Computed values

Within PBEsol+D3(BJ), triclinic Cu$_{4}$SSe$_{7}$Sn$_{2}$Zn$_{2}$ [P1, #1] (remark: doubtful: it includes the strain energy of another functional's geometry) is found to have an energy of mixing from Cu2ZnSnS4 and Cu2ZnSnSe4 in the Pmn21 structure of 2.290 meV/atom.
Cu4Zn2Sn2SeS7 [Pm] was studied in HSE06 hybrid DFT (remark: doubtful: it includes the strain energy of another functional's geometry), where its energy of mixing from Cu2ZnSnS4 and Cu2ZnSnSe4 in the Pmn21 structure equals 3.609 meV/atom.